At the r2SCAN+rVV10 level, AlHMe2 adsorbed on bare Si(100), with buckled dimers (p(2×2)) (molecular adsorption, coverage 0.85 nm⁻²) (remark: at best metastable, as a reacted form is lower in r2SCAN+rVV10) shows a surface deformation energy of 0.87 eV, a molecular deformation energy on adsorption of 2.16 eV, an interaction energy of the strained adsorbate and surface in the distortion/interaction analysis of -4.55 eV and a nonlocal dispersion contribution to the adsorption energy of -0.34 eV.

At the r2SCAN+rVV10 level, adsorbed ZrCl$_4$ on alpha-quartz SiO$_2$(0001), 9.7 geminal SiOH/nm² (molecular adsorption, coverage 0.70 nm⁻²) shows a surface deformation energy of 0.91 eV, a molecular deformation energy on adsorption of 1.03 eV, an interaction energy of the strained adsorbate and surface in the distortion/interaction analysis of -3.12 eV, a nonlocal dispersion contribution to the adsorption energy of -0.44 eV, a change in zero-point energy upon adsorption of 0.03 eV and a highest harmonic vibrational frequency of the adsorbate of 395 cm^-1.

At the r2SCAN+rVV10 level, HCl adsorbed on TiN(111) terminated by a complete O layer on the sites of the next N layer (molecular adsorption, coverage 1.08 nm⁻²) (remark: an idealized termination) shows a surface deformation energy of 0.01 eV, a molecular deformation energy on adsorption of 0.00 eV, an interaction energy of the strained adsorbate and surface in the distortion/interaction analysis of -0.20 eV, a nonlocal dispersion contribution to the adsorption energy of -0.10 eV, a change in zero-point energy upon adsorption of 0.04 eV and a highest harmonic vibrational frequency of the adsorbate of 2809 cm^-1.

At the r2SCAN+rVV10 level, SiCl$_4$ on amorphous HfO$_2$ bearing 6.7 nm⁻² F (molecular adsorption, coverage 0.84 nm⁻²) (remark: one small patch, and a learned potential made the glass; the surface is metastable, as it has a lower form; at best metastable, as a reacted form is lower in r2SCAN+rVV10) shows a surface deformation energy of 0.05 eV, a molecular deformation energy on adsorption of 0.03 eV, an interaction energy of the strained adsorbate and surface in the distortion/interaction analysis of -0.84 eV, a nonlocal dispersion contribution to the adsorption energy of -0.43 eV, a change in zero-point energy upon adsorption of 0.02 eV and a highest harmonic vibrational frequency of the adsorbate of 641 cm^-1.

According to r2SCAN+rVV10, ZnEt2 adsorbed on Si0.5Ge0.5(100), with OH on each dimer's Si and H on its Ge, on alternate sides of the row (molecular adsorption, coverage 0.82 nm⁻²) (remark: one random arrangement of the alloy; at best metastable, as a reacted form is lower in r2SCAN+rVV10) has a surface deformation energy of 0.07 eV, a molecular deformation energy on adsorption of 0.06 eV, an interaction energy of the strained adsorbate and surface in the distortion/interaction analysis of -0.98 eV and a nonlocal dispersion contribution to the adsorption energy of -0.37 eV.

At the r2SCAN+rVV10 level, SiH$_3$ precursor or reactant on an unpassivated α-Al$_2$O$_3$(0001) surface (molecular adsorption, coverage 0.73 nm⁻²) (remark: at best metastable, as a reacted form is lower in r2SCAN+rVV10) shows a surface deformation energy of 2.85 eV, a molecular deformation energy on adsorption of 0.02 eV, an interaction energy of the strained adsorbate and surface in the distortion/interaction analysis of -3.89 eV, a nonlocal dispersion contribution to the adsorption energy of -0.22 eV, a change in zero-point energy upon adsorption of 0.16 eV and a highest harmonic vibrational frequency of the adsorbate of 2301 cm^-1.

According to r2SCAN+rVV10, O$_2$(ads) on β-Si$_3$N$_4$(0001), surface termination 6.0 NH$_2$/nm² + 6.0 NH/nm² (molecular adsorption, coverage 0.67 nm⁻²) has a surface deformation energy of 0.00 eV, a molecular deformation energy on adsorption of 0.00 eV, an interaction energy of the strained adsorbate and surface in the distortion/interaction analysis of -0.13 eV, a nonlocal dispersion contribution to the adsorption energy of -0.09 eV, a change in zero-point energy upon adsorption of 0.01 eV and a highest harmonic vibrational frequency of the adsorbate of 1615 cm^-1.

At the r2SCAN+rVV10 level, MeOH adsorbed on Ge(100)-(2×1), with one H on each dimer atom (coverage 0.78 per nm², intact) shows a surface deformation energy of 0.00 eV, a molecular deformation energy on adsorption of 0.00 eV, an interaction energy of the strained adsorbate and surface in the distortion/interaction analysis of -0.31 eV, a nonlocal dispersion contribution to the adsorption energy of -0.17 eV, a change in zero-point energy upon adsorption of 0.02 eV and a highest harmonic vibrational frequency of the adsorbate of 3780 cm^-1.

At the r2SCAN+rVV10 level, SOCl$_2$ precursor or gas species adsorbed on hydroxylated anatase TiO$_2$(001), terminal OH site density 4.7/nm² (molecular adsorption, coverage 0.78 nm⁻²) (remark: the real surface's reconstruction is left out) shows a surface deformation energy of 0.02 eV, a molecular deformation energy on adsorption of 0.01 eV, an interaction energy of the strained adsorbate and surface in the distortion/interaction analysis of -0.60 eV, a nonlocal dispersion contribution to the adsorption energy of -0.28 eV, a change in zero-point energy upon adsorption of 0.02 eV and a highest harmonic vibrational frequency of the adsorbate of 1222 cm^-1.